Simulation summary

crystal  case  method  remark  stable charge with the Fermi level at the VBM of orthorhombic Hf0.5Zr0.5O2 [e]  stable charge with the Fermi level at the CBM of orthorhombic Hf0.5Zr0.5O2 [e]
an O vacancy with added 2 F near the interface of orthorhombic Hf0.5Zr0.5O2(100) on amorphous Al2O3  0.0 Å into the amorphous Al2O3 from interface 1  HSE06  one site in one model; shallow levels aren't counted; includes a wider rearrangement of the stack  2  -2